Calculated properties

A Zn atom (bonded to 3 O; to 4 O without the defect; 1.93 Å from the defect) at an O vacancy holding one H (charge -1; as H on metal; the missing O was bonded to 1 Ga and 3 Zn; nearest metals Zn at 1.7 Å, Ga at 1.9 Å, Zn at 1.9 Å, Zn at 2.0 Å and Zn at 3.5 Å) in amorphous gallium-zinc oxide (1:2 Ga:Zn) was studied in HSE06 on r2SCAN geometries (remark: such values missed their lab check; a learned potential made the glass; it may ionize in a larger cell; metals trap two of the electrons, and in HSE06 such forms are almost never as stable as charge +1; the sign means little, as η is near 1), where its ⁶⁷Zn quadrupole coupling C_Q (eQV_zz/h) equals -16.3 MHz.